optB88-vdW run on NbTaC (P21/m, No. 11) finished: mean atomic volume = 14 Å3/atom